{"compound": "Cr2Ni3Pt3", "space_group": "Fmmm", "method": "HSE06", "remark": "doubtful: the cell isn't fully relaxed", "energy of mixing from CrPt3 and CrNi3 in the Pm-3m structure [meV/atom]": -176.7, "Poisson's ratio (Hill average)": 0.320, "longitudinal speed of sound in a polycrystal [km/s]": 4.354, "transverse speed of sound in a polycrystal [km/s]": 2.240, "elastic Debye temperature [K]": 310.6}